ordered Ge0.125Si0.875C [P3m1], uniaxial [0001] strain of -2.25% by HSE06@PBE => calculated bandgap 2.9 eV
ordered Ta1.5Nb1.5CN2 [Cm], under biaxial strain of +2% in the (001) plane by rev-vdW-DF2 => calculated bandgap 0.0 eV